First-principles data

| Formula | Symmetry | Case | Theory | Remark | Result |
|---|---|---|---|---|---|
| bare wurtzite ZnO(10-10) | - | C atom (in C3H7O; bonded to H, O and 2 C) of the adsorbed product of the step Ti(OiPr)4 → Ti(OiPr)3* + OiPr*, coverage 0.75 per nm² | r2SCAN on r2SCAN+rVV10 geometries | the product may have lower forms | atoms-in-molecules (AIM) charge on C in the ground state 0.52 e; net Bader charge of the core-ionized carbon atom, core-hole charge included -0.59 e; adsorbate Bader electron gain in the core-hole state (overstates charge transfer) 0.19 |
| interstitial H near the interface of GeO2 on Ge(110) | - | 1.3 Å into the amorphous GeO2 from interface 2, bonded to 1 O at charge +1, bonded to 1 O at charge -1 | TASK | one site in one model; the H stays a proton, with its electrons on the stack's own atoms; its depth differs with its charge; the same calculation in HSE06 missed its lab check | ε(+1/-1) − E_VBM, Ge 0.58 eV |
| Ni(CH2CHCH2)2* → Ni(CH2CHCH2)(CH2CHCH)* + H* on Ni-precovered Al/Ni-terminated NiAl(110) (22.4 Ni/nm²) | - | surface cell area 0.94 nm² | r2SCAN+rVV10//rev-vdW-DF2 | the same calculation in rev-vdW-DF2 missed its lab check on clean surfaces' barriers; the surface itself rearranges; may include the slab's own magnetism; it binds differently on the clean surface | ETS(covered) − ETS(clean), both relative to the gas phase -2.07 eV |
| bilayer of GaSe-type GaInS2 (S-In-Ga-S from the bottom) on SnSe2 in AbC BccB stacking | - | stacking sequence read from the bottom up, capital letters denote anions, lattice-matched by strain | rev-vdW-DF2 with spin-orbit coupling | not checked against measurements | Ev(Γ) vs. top-surface vacuum level -5.678 eV; VBM weight on layer 1 from the bottom 100 %; VBM weight on layer 2 from the bottom 0.00 %; CBM at M vs. vacuum (top surface) -5.144 eV; layer 1 character of the conduction-band minimum (bottom layer = 1) 96 %; layer 2 character of the conduction-band minimum (bottom layer = 1) 4 % |
| reaction Ru(MeCp)2* → Ru(cyclo[C(CH2)CHCHCHCH])(MeCp)* + H* on Ru(0001) precovered with 7.5 O per nm² | - | surface cell area 1.59 nm² | RPBE//rev-vdW-DF2 | the barrier may be too high, as the path starts above the reactants' lowest state | ETS(covered) − ETS(clean), both relative to the gas phase 0.45 eV |
| o-hafnium(IV) oxide | Pca21, #29 | silicon on the hafnium site next to carbon on the oxygen site, charge +4, at a 4-fold site of O, C1 symmetry, local vibrational mode: the 4th highest of 5 | DFT (r2SCAN) | - | fraction of the mode's kinetic energy on one O atom 1.75 Å from the defect Si atom 0.02 |
| amorphous In-Ga-Zn oxide (In:Ga:Zn = 3:1:2) | - | O atom (bonded to 1 In, 1 Ga and 2 Zn; 2.88 Å from the defect) at an O vacancy holding two H (charge 0; as two H on metals; the missing O was bonded to 1 In and 2 Zn; nearest metals Zn at 2.0 Å, In at 2.0 Å, Zn at 2.3 Å, In at 3.2 Å and Ga at 3.5 Å) | HSE06 on r2SCAN geometries | such values missed their lab check; a learned potential made the glass | ¹⁷O C_Q 2.30 MHz |
| quartz (silicon(IV) oxide) | P3221, #154 | silicon vacancy defect next to sulfur on the oxygen site, ground-state configuration in each charge state | DD-r2SCAN | depends on the cell's size; not checked against measurements | pressure coefficient of ε(0/-2) − EV 52 meV/GPa; linear pressure coefficient of E_CBM − ε(0/-2) 77 meV/GPa |
| TiN(100) with 2 O substituted for each N at 2.8 per nm², from the bare surface | - | recoil ejection of TiO3 from the surface, TiO3 kicked as a unit along the outward surface normal, shared ligands included, bound by 3 Ti-N and 8 O-Ti bonds, Ti 1.64 Å below the topmost atom, 0.71 nm² supercell, T = 0 K | DFT (r2SCAN) | not checked against measurements | single-point removal energy of neutral TiO3 with no geometry optimization 16.07 eV |
| reaction 2 MoF6(g) + 4 (CH3)3CNH2(g) → Mo2N(s) + 4 CH3C(CH2)CH3(g) + 3/2 N2(g) + 12 HF(g) | - | - | RPBE//rev-vdW-DF2 | this method missed its lab check, putting depositions too far uphill | E_elec(products) − E_elec(reactants) 6.45 eV; reaction Gibbs energy at 200 °C with all gaseous species at partial pressures of 1 bar -2.50 eV; reaction Gibbs energy at 300 °C with all gaseous species at partial pressures of 1 bar -4.18 eV; reaction Gibbs energy at 400 °C with all gaseous species at partial pressures of 1 bar -5.87 eV |
| amorphous Ga-Zn oxide (Ga:Zn = 2:1) | - | O atom (of a hydroxyl; neighbours Ga at 1.92 Å (which has 4 O), Zn at 2.01 Å (4 O), Zn at 2.18 Å (4 O); H at 0.985 Å; 0.98 Å from the defect) at interstitial H (charge +1; as a hydroxyl; nearest metals Ga at 2.4 Å, Zn at 2.5 Å, Ga at 2.7 Å, Ga at 2.8 Å and Zn at 2.8 Å), 1 eV broadening, energy scale calibrated to ZnO's measured peak | r2SCAN with a full core hole | not checked against measurements; a learned potential made the glass | oxygen K-shell absorption cross-section σ at the spectrum's only peak 1.72 Mb |
| a-GaZnO (Ga:Zn = 1:5) | - | O atom (bonded to 1 Ga and 2 Zn; 3.00 Å from the defect) at an O vacancy holding one H (charge -1; as H on metal; the missing O was bonded to 1 Ga and 3 Zn; nearest metals Zn at 1.6 Å, Zn at 2.2 Å, Zn at 2.2 Å, Ga at 2.3 Å and Zn at 3.3 Å) | HSE06 on r2SCAN geometries | such values missed their lab check; a learned potential made the glass; it may ionize in a larger cell; metals trap two of the electrons, and in HSE06 such forms are almost never as stable as charge +1 | ¹⁷O C_Q 5.07 MHz |